Computed values

Sn<sub>2</sub>F<sub>3</sub>Cl (space group P2<sub>1</sub>3), neutral tin vacancy (VSn) (site 1 of 2), supercell size: 24 atoms, reference: pure elements
functional: HSE06
E<sub>form</sub>: 2.0 eV

Y4Ag2InGa (space group R-3m), neutral Y vacancy (14-fold site), 32-atom cell, from the pure elements
functional: HSE06
remark: doubtful: it includes the strain energy of another functional's geometry
E<sub>form</sub>: 2.1 eV

Zn<sub>4</sub>CuHf<sub>5</sub> (space group P4/mmm), neutral zinc vacancy (VZn) (site 1 of 2), supercell size: 40 atoms, reference: pure elements
functional: PET-OMat-S (machine-learned potential)
E<sub>form</sub>: 1.5 eV

W<sub>2</sub>Si (space group I4/mcm), neutral silicon vacancy (VSi), 24-atom cell, Si-rich growth conditions
functional: PET-OMat-S (machine-learned potential)
E<sub>form</sub>: 1.8 eV

Ga<sub>3</sub>U (space group Pm-3m), neutral uranium vacancy (VU), 32-atom cell, U-rich growth conditions
functional: PET-OMat-S (machine-learned potential)
E<sub>form</sub>: 1.9 eV

In2GaN3 (space group P31m), neutral In vacancy (site 2 of 2), 36-atom cell, from the pure elements
functional: HSE06
remark: doubtful: it includes the strain energy of another functional's geometry
E<sub>form</sub>: 6.1 eV

Zn<sub>8</sub>SeTe<sub>7</sub> (space group P3m1), neutral tellurium vacancy (VTe) (site 1 of 7), supercell size: 48 atoms, reference: pure elements
functional: r2SCAN+rVV10
E<sub>form</sub>: 3.5 eV

Ti3Cu3S8 (space group R-3m), neutral Cu vacancy (4-fold site), 28-atom cell, from the pure elements
functional: PBEsol
E<sub>form</sub>: 0.9 eV

RuK<sub>4</sub>N<sub>6</sub>O<sub>12</sub> (space group R-3), neutral ruthenium self-interstitial (Ru<sub>i</sub>), supercell size: 46 atoms, reference: pure elements
functional: HSE06
remark: doubtful: it includes the strain energy of another functional's geometry
E<sub>form</sub>: 2.5 eV

IrRuCaSi<sub>2</sub> (space group I-4m2), neutral silicon on the ruthenium site (SiRu), supercell size: 25 atoms, reference: pure elements
functional: r2SCAN+SOC
E<sub>form</sub>: 2.1 eV

Ga<sub>4</sub>In<sub>3</sub>P<sub>4</sub>As<sub>3</sub> (space group R3m), neutral gallium vacancy (VGa) (next to 4 As), supercell size: 42 atoms, reference: pure elements
functional: r2SCAN
E<sub>form</sub>: 2.6 eV

SnHfMg<sub>2</sub>O<sub>6</sub> (space group R3), neutral tin on the hafnium site (SnHf), supercell size: 40 atoms, reference: pure elements
functional: PET-OMat-S (machine-learned potential)
E<sub>form</sub>: 5.6 eV

Ag<sub>2</sub>Pd<sub>9</sub>Nb (space group P4/mmm), neutral silver on the palladium site (AgPd) (site 2 of 4), supercell size: 24 atoms, reference: pure elements
functional: r2SCAN
E<sub>form</sub>: -0.1 eV

W<sub>3</sub>Nb<sub>13</sub> (space group Amm2), neutral niobium vacancy (VNb) (site 7 of 7), 32-atom cell, Nb-rich growth conditions
functional: HSE06
remark: doubtful: it includes the strain energy of another functional's geometry
E<sub>form</sub>: 3.0 eV

PbP<sub>2</sub>O<sub>6</sub> (space group P2<sub>1</sub>/c), neutral interstitial hydrogen (H<sub>i</sub>), supercell size: 72 atoms, reference: pure elements
functional: WC
remark: doubtful: it includes the strain energy of another functional's geometry
E<sub>form</sub>: 2.3 eV

Zn<sub>5</sub>Au<sub>2</sub>Ir (space group C2/m), neutral zinc on the gold site (ZnAu), supercell size: 32 atoms, reference: pure elements
functional: MACE-MPA-0 (machine-learned potential)
E<sub>form</sub>: 0.2 eV

V<sub>2</sub>AgScO<sub>7</sub> (space group C2), neutral oxygen vacancy (Vac<sub>O</sub>) (site 1 of 4), supercell size: 33 atoms, reference: pure elements
functional: PBEsol
E<sub>form</sub>: 4.3 eV

potassium manganese chloride (space group P-1), neutral chlorine vacancy (VCl) (site 1 of 3), supercell size: 30 atoms, reference: pure elements
functional: PET-OMat-S (machine-learned potential)
E<sub>form</sub>: 3.4 eV

Ni<sub>3</sub>Pd<sub>3</sub>PtFe (space group P-4m2), neutral nickel on the platinum site (NiPt), supercell size: 32 atoms, reference: pure elements
functional: r2SCAN
E<sub>form</sub>: 0.3 eV

Sc<sub>3</sub>YC<sub>2</sub>S<sub>2</sub> (space group P3m1), neutral carbon vacancy (VC) (next to 3 Sc and 3 Y), supercell size: 32 atoms, reference: pure elements
functional: PBEsol
E<sub>form</sub>: 1.0 eV

SrGa6 (space group P4/mmm), neutral B interstitial, 28-atom cell, Ga-rich
functional: PET-OMat-S (machine-learned potential)
E<sub>form</sub>: 2.8 eV

VNb<sub>2</sub>HfC<sub>4</sub> (space group I4/mmm), neutral niobium on the hafnium site (Nb<sub>Hf</sub>), supercell size: 32 atoms, reference: pure elements
functional: PET-MAD-S 1.6 (machine-learned potential)
E<sub>form</sub>: 0.7 eV

AlGa<sub>4</sub>InSb<sub>6</sub> (space group P2), neutral antimony vacancy (VSb) (next to 4 Ga), supercell size: 24 atoms, reference: pure elements
functional: r2SCAN
remark: doubtful
E<sub>form</sub>: 2.9 eV

AlMo<sub>6</sub>Ti (space group C2/m), neutral interstitial oxygen (O<sub>i</sub>), supercell size: 24 atoms, reference: pure elements
functional: HSE06
remark: doubtful: it includes the strain energy of another functional's geometry
E<sub>form</sub>: -1.7 eV